First-principles data

r2SCAN+rVV10 run on film of Ni3S2(10-11) (R32) on Cu2CdGeS4(010) (Pmn21) (remark: this method failed a lab check: work of separation) finished: interfacial work of separation = 0.635 J/m2
r2SCAN+rVV10 run on film of RbErO2(0001) (R-3m) on SrY2O4(100) (Pnma) finished: interfacial work of separation = 1.06 J/m2, minimum interfacial distance = 2.67 Å, dipole-induced potential shift at the interface = -2.75 eV
r2SCAN+rVV10 run on film of Be(0001) (P63/mmc) on GeO2(100) (P42/mnm) (remark: this method failed a lab check: work of separation) finished: interfacial work of separation = 2.79 J/m2
r2SCAN+rVV10 run on Au(001)/ZrO2-terminated cubic perovskite-structured BaZrO3(001) interface (remark: this method failed a lab check: a work of adhesion's change between two substrates) finished: interfacial work of separation = 0.990 J/m2, W_adh (upper limit 2 × metal surface energy) = 0.990 J/m2, equilibrium wetting angle θeq = 107 degrees
r2SCAN+rVV10 run on film of Sm2O2Se(01-11) (P-3m1) on Si3N4(10-10) (P31c) finished: interfacial work of separation = 1.38 J/m2, minimum interfacial distance = 1.65 Å, dipole-induced potential shift at the interface = -1.22 eV
r2SCAN+rVV10 run on Sn(100) on TaN-ended TaN(0001) (ε-TaN structure) finished: interfacial work of separation = 1.23 J/m2, W_adh (upper limit 2 × metal surface energy) = 1.19 J/m2, equilibrium wetting angle θeq = 0 degrees, interfacial separation = 2.32 Å
r2SCAN+rVV10 run on film of ZnGeP2(100) (I-42d) on BeSe(110) (F-43m) finished: interfacial work of separation = 0.385 J/m2, minimum interfacial distance = 2.04 Å, dipole-induced potential shift at the interface = -0.827 eV
r2SCAN+rVV10 run on film of HoAs(100) (Fm-3m) on Mo2C(111) (Pbcn) finished: interfacial work of separation = 2.38 J/m2, minimum interfacial distance = 2.40 Å, contact potential difference = -0.119 eV